Calculated properties

When Zr3TiAu4In8 (I4/mmm) is calculated with vdW-DF2 (remark: doubtful: it includes the strain energy of another functional's geometry), the excess enthalpy over a mechanical mixture of P4/mmm TiAuIn2 and P4/mmm ZrAuIn2 is 2.525 meV per atom.